Simulation summary

[r²SCAN] low-density a-InGaZnO4 (ρ = 5.53 g/cm³), In atom (bonded to 5 O at 2.08 to 2.17 Å), quenched sample no. 6, free of defects (remark: such values missed their lab check, which had only other elements; a learned potential made the glass; the sign means little, as η is near 1): ¹¹⁵In quadrupole coupling C_Q (eQV_zz/h) = 130 MHz, EFG asymmetry parameter η = 0.92